Calculated properties

1. Zn on Hf's site near the interface of amorphous HfO2 on amorphous In3GaZn2O8, 5.8 Å into the amorphous HfO2 from interface 2, at a site bonded to 6 O: HSE06 hybrid DFT (remark: one site in one model; a metastable level; this method missed its lab check; includes rebonding) vertical level above valence band of amorphous In3GaZn2O8 (charge -1 to -2) 2.62 eV, relaxation energy after the vertical transition (charge -1 to -2) 1.45 eV, mass-weighted displacement ΔQ between the charge states (-1/-2) 7.0 amu^½ Å